Simulation summary

With DFT (LDA), we obtain for tetragonal Ga2PSb in P-4m2 a V/N of 23.6 A^3/atom.
Calculations on hexagonal Zr3MoN4 in P-6m2 with DFT-PBE yield a formation energy per atom of -1.26 eV atom⁻¹.
Calculations on hexagonal MoNb2N3 in P-6m2 with DFT-PBEsol yield an electronic density of states near the Fermi level (within about 0.2 eV) of 0.378 states/eV per atom, a polarization-averaged intraband plasma energy of 4.012 eV, an unscreened plasma energy in the basal plane of 4.349 eV, a bare c-axis plasma frequency ω_p,c of 3.235 eV, a directionally averaged resistivity–mean free path product of 12.14 10⁻¹⁶ Ω m² and a basal-plane ρλ of 10.97 10⁻¹⁶ Ω m².
Calculations on cubic NaAg3Cl4 in Pm-3m with DFT-PBEsol yield a transverse sound velocity v_t of the polycrystalline aggregate of 1.485 km s⁻¹ and a θ_D from elastic constants of 183.0 K.